Calculated properties

## coherent epitaxial Ni film on Rh(111), 3 monolayers
r²SCAN+rVV10 results
remark: the slab's magnetism may be an artefact
work function Φ: 4.47 eV
minimum interatomic distance between the first monolayer and substrate Rh: 2.57 Å
average Bader charge of the first-layer atoms: 0.08 e
magnitude of the Hirshfeld spin moment per top-layer atom: 0.89 μ_B
ε_d − E_F (top layer): -1.65 eV

## cubic Rh (rhodium) in Fm3̄m, No. 225, N at an interstitial site (Nᵢ), most stable site, N next to 6 Rh
r2SCAN results
net Bader charge of nitrogen: -0.88 e
N Bader volume: 6.7 Å³